Calculated properties

At the r2SCAN+rVV10 level, BaYAgSe3 (P21/m) shows a mean Bader charge (Ag) of 0.15 e, a mean Bader charge (Ba) of 1.46 e, a mean Bader charge (Y) of 1.96 e and a mean Bader charge (Se) of -1.19 e. According to r2SCAN, SrGeRuO6 (P-31c) has a mean Bader charge (Sr) of 1.72 e, a mean Bader charge (Ge) of 2.52 e, a mean Bader charge (Ru) of 2.26 e and a mean Bader charge (O) of -1.08 e. At the r2SCAN+rVV10 level, Cd3Se2S (Cc) shows a mean Bader charge (Cd) of 0.85 e, a mean Bader charge (Se) of -0.82 e and a mean Bader charge (S) of -0.93 e. According to r2SCAN+rVV10, K2YPuTe4 (P2/m) has a mean Bader charge (K) of 0.79 e, a mean Bader charge (Y) of 1.89 e, a mean Bader charge (Pu) of 1.62 e and a mean Bader charge (Te) of -1.27 e. At the r2SCAN level, Ag2Rh3O8 (C2/m) shows a mean Bader charge (Ag) of 0.94 e, a mean Bader charge (Rh) of 1.67 e and a mean Bader charge (O) of -0.86 e. At the r2SCAN level, Er2Co12P7 (P-6) shows a mean Bader charge (Er) of 1.64 e, a mean Bader charge (Co) of 0.12 e and a mean Bader charge (P) of -0.67 e. At the r2SCAN level, Zr4InC2P (P-6m2) shows a mean Bader charge (Zr) of 1.73 e, a mean Bader charge (In) of -0.98 e, a mean Bader charge (C) of -2.19 e and a mean Bader charge (P) of -1.58 e. According to r2SCAN, Sr3Cu3Si (C2/m) has a mean Bader charge (Sr) of 1.25 e, a mean Bader charge (Cu) of -0.95 e and a mean Bader charge (Si) of -0.90 e. At the r2SCAN level, Tl2ReF6 (P-3m1) shows a mean Bader charge (Tl) of 0.92 e, a mean Bader charge (Re) of 2.51 e and a mean Bader charge (F) of -0.72 e. At the r2SCAN level, Sr3GaAlGe2 (Imm2) shows a mean Bader charge (Sr) of 1.33 e, a mean Bader charge (Ga) of -1.04 e, a mean Bader charge (Al) of 0.83 e and a mean Bader charge (Ge) of -1.89 e. According to r2SCAN, HfNb5 (Cmmm) has a mean Bader charge (Hf) of 0.72 e and a mean Bader charge (Nb) of -0.14 e. At the r2SCAN+U level, Li4MnPtO6 (C2) shows a mean Bader charge (Li) of 0.90 e, a mean Bader charge (Mn) of 1.98 e, a mean Bader charge (Pt) of 1.53 e and a mean Bader charge (O) of -1.19 e.